Simulation summary

## Y4AgSeS2 [P2/m]
SOGGA11 results
DOS near E_F (about ±0.4 eV): 0.539 states/eV per atom

## Zn6Pd5 [C2/m, #12]
HSE06 results
DOS near E_F (about ±0.4 eV): 0.252 states/eV per atom

## CuPd2Ca2 [Immm, #71]
r2SCAN+SOC results
DOS near E_F (about ±0.4 eV): 0.340 states/eV per atom

## Rh6In3B2Sn2 [P-62m]
optB88-vdW results
DOS near E_F (about ±0.4 eV): 0.363 states/eV per atom

## TiTaW2 [P4mm]
SOGGA results
DOS near E_F (about ±0.4 eV): 1.114 states/eV per atom

## Au8Pd4Ca [C2/m, #12], neutral Au-site vacancy (10-fold site), 26-atom simulation cell
BLYP results
DOS near E_F (about ±0.4 eV): 0.380 states/eV per atom

## Al3W [C2/m, #12], Zr-on-W substitution (11-fold site), x_Zr = 12.5%
HSE06 results
DOS near E_F (about ±0.4 eV): 0.193 states/eV per atom

## CuCa4 [P-1, #2], neutral Ca-site vacancy (7-fold site), 30-atom simulation cell
PBEsol results
DOS near E_F (about ±0.4 eV): 0.978 states/eV per atom

## In3Ga3N4As2 [Cm], neutral In vacancy (next to 1 N), 36-atom cell
r2SCAN+SOC results
DOS near E_F (about ±0.4 eV): 0.114 states/eV per atom

## TiZr3N4 [Cmmm, #65], neutral N-site vacancy (next to 2 Ti and 4 Zr), 32-atom simulation cell
r2SCAN+SOC results
DOS near E_F (about ±0.4 eV): 0.360 states/eV per atom

## YRuIrSi2 [I-4m2], neutral Ru vacancy, 25-atom cell
optB86b-vdW results
DOS near E_F (about ±0.4 eV): 0.410 states/eV per atom

## CrP4 [C2/c]
PBEsol+SOC results
DOS near E_F (about ±0.4 eV): 0.310 states/eV per atom

## SnRh6Mo [P4/mmm, #123], Bi-on-Sn substitution, 1 of 4 replaced
r2SCAN+SOC results
DOS near E_F (about ±0.4 eV): 0.664 states/eV per atom

## WNb3S8 [Cm, #8], neutral S-site vacancy (site 7 of 8), 36-atom simulation cell
r2SCAN+rVV10 results
DOS near E_F (about ±0.4 eV): 0.495 states/eV per atom

## YRu2AsP [Fmm2]
r²SCAN results
DOS near E_F (about ±0.4 eV): 0.357 states/eV per atom

## NiAg2Cu5 [R3m], Li substituting for Cu (site 2 of 5), 20% Li
r2SCAN+rVV10 results
DOS near E_F (about ±0.4 eV): 0.409 states/eV per atom
spin polarization near E_F: -22.73 %
net magnetic moment of the simulation cell (spin only): 0.294 μB
largest local spin magnetic moment μ_spin: 0.388 μB